formula & space group & method & result \\
\hline
orthorhombic Cs$_2$Au$_3$ & Immm & DFT (r2SCAN) & mass density 8.98 g cm⁻³; energy above the lowest-energy combination of other phases -2 meV atom⁻¹; atomisation energy per atom 2.65 eV atom⁻¹; density of states at the Fermi energy 0.20 per eV per atom \\
MgCN2 & I-42d & r²SCAN+rVV10 & mass density 3.52 g cm⁻³; energy above the lowest-energy combination of other phases 538 meV atom⁻¹; atomisation energy per atom 5.03 eV atom⁻¹ \\
orthorhombic Sc$_4$MgAg$_3$ & Pmmm & DFT (r2SCAN) & mass density 5.32 g cm⁻³; energy above the lowest-energy combination of other phases 10 meV atom⁻¹; atomisation energy per atom 3.51 eV atom⁻¹; density of states at the Fermi energy 0.78 per eV per atom \\
monoclinic LiAg$_3$Ni$_2$O$_6$ & C2/m & r²SCAN+U & mass density 6.93 g cm⁻³ \\
monoclinic LaRh$_3$O$_6$ & C2/m & DFT (r2SCAN) & mass density 6.75 g cm⁻³; energy above the lowest-energy combination of other phases 19 meV atom⁻¹; atomisation energy per atom 5.35 eV atom⁻¹ \\
monoclinic Co$_2$Mn$_5$O$_8$ & P2$_1$ & r²SCAN+U & mass density 4.37 g cm⁻³; energy above the lowest-energy combination of other phases 182 meV atom⁻¹ \\
hexagonal Ti$_2$Mo$_2$CN$_3$ & P6$_3$/mmc & DFT (r2SCAN) & mass density 7.24 g cm⁻³; energy above the lowest-energy combination of other phases 33 meV atom⁻¹; atomisation energy per atom 6.46 eV atom⁻¹; density of states at the Fermi energy 0.30 per eV per atom \\
PuO3 & C2/c & DFT (r2SCAN) & mass density 7.24 g cm⁻³; energy above the lowest-energy combination of other phases 103 meV atom⁻¹; atomisation energy per atom 5.53 eV atom⁻¹ \\
Nb3Ir4In2Sb3 & P-43m & r²SCAN+rVV10 & mass density 11.35 g cm⁻³; energy above the lowest-energy combination of other phases -3 meV atom⁻¹; atomisation energy per atom 5.90 eV atom⁻¹ \\
orthorhombic Cu$_2$Ag$_6$Zn$_3$Si$_2$ & Cmmm & DFT (r2SCAN) & mass density 8.65 g cm⁻³; energy above the lowest-energy combination of other phases 103 meV atom⁻¹; atomisation energy per atom 2.93 eV atom⁻¹; density of states at the Fermi energy 0.26 per eV per atom \\
CaDyTe2 & P4/mmm & DFT (r2SCAN) & mass density 6.30 g cm⁻³; energy above the lowest-energy combination of other phases 40 meV atom⁻¹; density of states at the Fermi energy 0.33 per eV per atom \\
tetragonal KAu$_{11}$Ga$_{20}$ & P4mm & r²SCAN+rVV10 & mass density 9.81 g cm⁻³; energy above the lowest-energy combination of other phases 20 meV atom⁻¹; atomisation energy per atom 3.45 eV atom⁻¹; density of states at the Fermi energy 0.27 per eV per atom \\